Calculated properties

orthorhombic La2Ga3Ge (space group No. 25) | r2SCAN meta-GGA | unscreened free-electron (Drude) plasma energy: 3.53 eV | smallest principal value of unscreened ħω_p: 3.09 eV | energy of the lowest-lying plasmon: 13.20 eV | LSPR quality factor −ε′/ε″ (λ = 633 nm): 0.23 | solar absorptance of an opaque sample: 48 % | visible light transmittance of a 10 nm film: 32 %
cubic YScRuPd (space group No. 216) | r2SCAN meta-GGA | ΔE_f: -0.7 eV/atom